Computed values

InGa$_{3}$TeSe$_{3}$ (P3m1) (pressure: 6 GPa) was studied in PBE+D3(BJ), where its volumetric strain equals -12.92 %.